1. TaNb2VN4 [P3m1], neutral V vacancy, 32-atom cell: r²SCAN+D3(BJ)-ATM density of states within about 0.4 eV of the Fermi level 0.280 states/eV per atom, spin polarisation near the Fermi level 36.10 %, net spin moment of the cell 1.624 μB, largest spin moment on one atom 0.583 μB
2. Al3Cu2Ir [#123], neutral N interstitial, supercell of 24 atoms: r²SCAN-L density of states within about 0.4 eV of the Fermi level 0.280 states/eV per atom
3. RbK2Br3 [P1]: GGA-PBEsol shear modulus (Hill average) 6.96 GPa, Young's modulus (Hill average) 18.00 GPa, energy of mixing from RbBr and KBr in the R3m structure 3.770 meV/atom, Poisson's ratio (Hill average) 0.293, longitudinal speed of sound in a polycrystal 2.805 km/s, transverse speed of sound in a polycrystal 1.517 km/s
4. ordered LiAl0.5Ga0.5Se2 [#111]: r²SCAN energy of mixing from LiGaSe2 and LiAlSe2 in the P-4m2 structure 0.846 meV/atom
5. Ta2NbWS8 [P3m1], neutral W vacancy, 48-atom cell: BEEF-vdW (remark: doubtful: the cells may differ in a second way, such as a distortion that only some of them made, so their differences needn't come from the stated change) density of states within about 0.4 eV of the Fermi level 0.632 states/eV per atom
6. Sc6SiS5 [C2/m]: r²SCAN density of states within about 0.4 eV of the Fermi level 0.425 states/eV per atom
7. La3MgO [#221], neutral vacancy on the Mg sublattice, supercell of 40 atoms: DFT-LDA density of states within about 0.4 eV of the Fermi level 0.862 states/eV per atom
8. AgInTe2 [I-42d]: PET-MAD-S 1.6 (machine-learned potential) formation energy -0.38 eV/atom; vs experimental value: formation enthalpy = -123 kJ/mol
9. palladium silicide [#157], In at the Pd position (11-fold site), 1/18 substitution: r²SCAN+rVV10 density of states within about 0.4 eV of the Fermi level 0.194 states/eV per atom
10. Rb2CdZn2S4 [C2/m], (010) surface, 3.9 Å film: GGA-PBEsol surface energy 0.34 J/m2
11. Cu2ZnSnS4 [I-42m], Ca substituting for Sn, 1 in 4: SevenNet-0 (machine-learned potential) substitution energy -1.75 eV
12. GaPtRh6 [#12], neutral Pt antisite on the Ga site, vs. pure elements, 32 atoms/cell: GGA-PBEsol formation energy 1.08 eV
13. Hf4CN2 [#1]: PET-OMAD-S (machine-learned potential) volume 13.3 Å³/atom
14. SnPbK2GeSe4 [#8]: GGA-PBEsol energy of mixing from K2PbSn2Se4 and K2PbGe2Se4 in the C2/m structure -3.114 meV/atom
15. CaBi2SnO6 [R3], neutral He interstitial, 40-atom cell, from the pure elements: r²SCAN formation energy 0.80 eV
16. In4Eu, thin (110)-oriented layer, roughly 9 Å in thickness, outermost In sites occupied by Tl: HSE (remark: doubtful) spin polarisation near the Fermi level 0.23 %
17. TiZrN [#31]: GGA-PBEsol bulk modulus 197 GPa
18. Cs2NH5 [#8]: sX-LDA mean electron effective mass 1.10 m_e
19. Cu3BaO4 [#65], Lu at the Ba position, 1/4 substitution: HSE (remark: doubtful: the moment doesn't fit the electron count, so bands are partly filled on this k-mesh) computed widest gap near the Fermi level 2.161 eV, computed gap between filled and empty levels 0.000 eV, net spin moment of the cell 4.75 μB, largest spin moment on one atom 0.646 μB
20. Cu3AsSe4 [I-42m], Te substituting for Se, 1 in 16: GGA-PBEsol substitution energy 0.35 eV
21. NiYSiN, thin (100)-oriented layer, ≈7-Å-thick layer with the outermost Ni substituted by Fe, indices in the ordered crystal's lattice basis: r²SCAN net magnetic moment 0.25 μB/atom
22. Ti3NSe [#63], Te at the Se position, 1/6 substitution: r²SCAN lattice constant a 3.266 Å, lattice constant b 10.66 Å, lattice constant c 7.855 Å, mean distance from the doped site to its 8 nearest neighbours 2.724 Å, change in volume per atom 2.045 %
23. Pd7Ag6 [R-3m], (10-11) surface, 8.8 Å film: HSE12s density of states within about 0.2 eV of the Fermi level 0.384 states/eV per atom
24. AuCuO2(10-10) surface [#194], 10.3 Å thick: HSE density of states within about 0.2 eV of the Fermi level 0.198 states/eV per atom, spin polarisation near the Fermi level 27.63 %, largest spin moment on one atom 0.488 μB